First-principles data

With MS2, we obtain for Ti substituting for Nb (site 2 of 3) in TaNb5N6 (space group P-6m2) (20% Ti) a DOS within ~0.4 eV of EF of 0.302 states/eV per atom.
With DFT-r2SCAN, we obtain for monoclinic MoTiZrN3 (space group Pm, #6) a DOS within ~0.4 eV of EF of 0.316 states/eV per atom.
Calculations on trigonal V2Co3Si4 (space group P-3m1, #164) with WC yield a DOS within ~0.4 eV of EF of 0.487 states/eV per atom.
Calculations on v_S⁰ in hexagonal ZrSSe (space group P-6m2, #187) (24-atom cell) with optB88-vdW yield a DOS within ~0.4 eV of EF of 0.264 states/eV per atom.
With DFT-PBE, we obtain for Cd_Ga in orthorhombic AlGa (space group Aem2, #39) (1 in 16) a DOS within ~0.4 eV of EF of 0.240 states/eV per atom.
Calculations on orthorhombic VAgOSe (space group Pmm2, #25) with r2SCAN+rVV10 yield a DOS within ~0.4 eV of EF of 0.372 states/eV per atom, a spin polarization near the Fermi level of 90.65 % and a maximum spin magnetic moment on a single atom of 1.944 Bohr magnetons.
Calculations on trigonal W2NbTaC4 (space group P3m1, #156) with LAK yield a DOS within ~0.4 eV of EF of 0.325 states/eV per atom.
Calculations on v_C⁰ (next to 1 Ge and 3 Si) in trigonal Ge3Si3C2 (space group P3m1, #156) (32-atom cell) with DFT-r2SCAN yield a DOS within ~0.4 eV of EF of 0.170 states/eV per atom.
Calculations on Nb-site vanadium in tetragonal NbTi2N3 (space group I4/mmm, #139) (1 in 5) with PBE+rVV10L yield a DOS within ~0.4 eV of EF of 0.444 states/eV per atom.
Calculations on trigonal Mo3WN4 (space group P3m1, #156) with DFT-r2SCAN yield a DOS within ~0.4 eV of EF of 0.371 states/eV per atom.
With TPSS, we obtain for ZrBr3 (space group P63/mcm) (remark: doubtful) a DOS within ~0.4 eV of EF of 0.318 states/eV per atom.
Calculations on P substituting for O (site 1 of 3) in KLaTa2O6 (space group Cmmm) (1 in 18) with DFT-PBEsol yield a DOS within ~0.4 eV of EF of 0.296 states/eV per atom.
With DFT-r2SCAN, we obtain for Ta2W (space group P4/mmm) a DOS within ~0.4 eV of EF of 0.873 states/eV per atom.
With DFT-PBEsol, we obtain for Zr_Ta (site 4 of 4) in monoclinic NbTa5N6 (space group Cm, #8) (1 in 10) a DOS within ~0.4 eV of EF of 0.096 states/eV per atom.
Calculations on Co2FeSi (space group Fm-3m) with r2SCAN+rVV10 (remark: doubtful) yield a DOS within ~0.4 eV of EF of 0.283 states/eV per atom and a spin polarization near the Fermi level of -1.48 %.
With DFT (LDA), we obtain for Sr3LaSi8 (space group C222) a DOS within ~0.4 eV of EF of 0.295 states/eV per atom and a mixing enthalpy with respect to I41/amd SrSi2 and I41/amd LaSi2 of -5.781 meV per atom.
With DFT-PBEsol, we obtain for Cu_Li in cubic GaLiAu (space group F-43m, #216) (25% Cu) a DOS within ~0.4 eV of EF of 0.408 states/eV per atom.
Calculations on Ga7AsSb6 (space group R3m) with r2SCAN+rVV10 yield a DOS within ~0.4 eV of EF of 0.025 states/eV per atom.
With optB88-vdW, we obtain for Ag substituting for Cu (site 1 of 4) in LiCu3In2 (space group P-3m1) (16.7% Ag) a DOS within ~0.4 eV of EF of 0.376 states/eV per atom.
With SCAN, we obtain for rhombohedral GaInTe2 (space group R-3m, #166) a DOS within ~0.4 eV of EF of 0.397 states/eV per atom.
Calculations on a neutral Ti vacancy in B2 TiRu (space group Pm-3m) (32-atom cell) with DFT-PBEsol yield a DOS within ~0.4 eV of EF of 0.385 states/eV per atom.
With DFT-r2SCAN, we obtain for Pb_In in hexagonal Al3InC3 (space group P-6m2, #187) (1 in 4) a DOS within ~0.4 eV of EF of 0.233 states/eV per atom.
Calculations on v_C⁰ (site 1 of 3) in orthorhombic Mo4WC5 (space group Amm2, #38) (30-atom cell) with DFT-r2SCAN yield a DOS within ~0.4 eV of EF of 0.256 states/eV per atom.
Calculations on monoclinic Fe2Re2HfMg (space group Pm, #6) with AM05 yield a DOS within ~0.4 eV of EF of 0.914 states/eV per atom, a spin polarization near the Fermi level of -4.44 % and a maximum spin magnetic moment on a single atom of 1.172 Bohr magnetons.
With DFT-PBE, we obtain for monoclinic NiCoSi4 (space group C2/m, #12) a DOS within ~0.4 eV of EF of 0.196 states/eV per atom.
Calculations on v_Ta⁰ (site 1 of 2) in monoclinic Ta4ZrC5 (space group C2/m, #12) (30-atom cell) with DFT-PBE yield a DOS within ~0.4 eV of EF of 0.262 states/eV per atom.
With DFT-PBE, we obtain for Mg_Ag in cubic SnAgLi2 (space group F-43m, #216) (1 in 8) a DOS within ~0.4 eV of EF of 0.255 states/eV per atom.
With DFT-r2SCAN, we obtain for Hf substituting for Ti in C54 TiGe2 (space group Fddd) (8.33% Hf) a DOS within ~0.4 eV of EF of 0.363 states/eV per atom.
With DFT (LDA), we obtain for Ga substituting for Sn (site 3 of 5) in CuSn5O6 (space group P4mm) (20% Ga) a DOS within ~0.4 eV of EF of 0.131 states/eV per atom.
With PBE+D3(BJ), we obtain for a neutral Ge-on-Sn antisite in SnGeSe4 (space group P-3m1) (36-atom cell) a DOS within ~0.4 eV of EF of 0.288 states/eV per atom.
With DFT-PBEsol, we obtain for F_O (next to 2 Re) in tetragonal MoReO6 (space group P4mm, #99) (8.33% F) (remark: doubtful) a DOS within ~0.4 eV of EF of 0.228 states/eV per atom.
With DFT-PBE, we obtain for Ni_Co in orthorhombic SnCoSc (space group Fmmm, #69) (12.5% Ni) a DOS within ~0.4 eV of EF of 0.968 states/eV per atom, a spin polarization near the Fermi level of 9.43 %, a total magnetization of the cell of 1.53 Bohr magnetons and a maximum spin magnetic moment on a single atom of 0.129 Bohr magnetons.